Computed values

HSE06 hybrid DFT predicts that silicon-site magnesium (MgSi) in β-trisilicon tetranitride (charge 0, spin 1, about Cs symmetry, nucleus: N with 3 Si at 1.72 to 1.74 Å, 5.58 Å from the atom with the most spin, mean of 2 alike) has an isotropic ¹⁴N hfcc of 1.37 MHz, a ¹⁴N anisotropic hyperfine constant b (A∥ = a + 2b) of 0.92 MHz, a ¹⁴N nuclear quadrupole coupling constant of -2.18 MHz, an asymmetry of the EFG tensor of 0.16, a net spin within the atom's Voronoi cell of 0.030 electrons and an atomic s spin population ρs (PAW sphere) of 0.001 electrons.
HSE06 hybrid DFT gives aluminum-site silicon (SiAl) in wurtzite aluminium nitride (charge 0, spin 1/2, about Cs symmetry, nucleus: N with 1 Si at 1.81 Å and 3 Al at 1.90 to 1.92 Å, 1.81 Å from the atom with the most spin) (remark: this charge is never the stable one) an isotropic ¹⁴N hfcc of 37.2 MHz, a ¹⁴N anisotropic hyperfine constant b (A∥ = a + 2b) of 1.31 MHz, a ¹⁴N nuclear quadrupole coupling constant of 1.01 MHz, an asymmetry of the EFG tensor of 0.46, a net spin within the atom's Voronoi cell of 0.056 electrons and an atomic s spin population ρs (PAW sphere) of 0.011 electrons.
DD-PBE0 on HSE06 geometries predicts that a defect pair of a gallium vacancy defect and nitrogen-site oxygen (VGa–ON) in wurtzite gallium mononitride in P63mc (charge +1, spin 3/2, about Cs symmetry, nucleus: N with 4 Ga at 1.94 to 1.96 Å, 2.98 Å from the atom with the most spin, mean of 2 alike) (remark: a state with opposed spins is lower; the ground state is unsure) has an isotropic ¹⁴N hfcc of 1.56 MHz, a ¹⁴N anisotropic hyperfine constant b (A∥ = a + 2b) of 0.88 MHz, a ¹⁴N nuclear quadrupole coupling constant of 0.15 MHz and a net spin within the atom's Voronoi cell of 0.047 electrons.
r2SCAN on HSE06 geometries predicts that a defect pair of nitrogen-site carbon and nitrogen-site carbon (CN–CN) in Si2N2O (disilicon dinitride oxide) in Cmc21 (charge +1, spin 1/2, about C1 symmetry, nucleus: N with 3 Si at 1.70 to 1.73 Å, 2.91 Å from the atom with the most spin) (remark: this charge is never the stable one; in a test radical the isotropic part was over 25% off the all-electron value) has an isotropic ¹⁴N hfcc of 1.22 MHz and a ¹⁴N anisotropic hyperfine constant b (A∥ = a + 2b) of 1.47 MHz.